SevenNet-l3i5 (machine-learned potential) run on Pb4SnS4Se [R3m] finished: formation energy = -0.52 eV/atom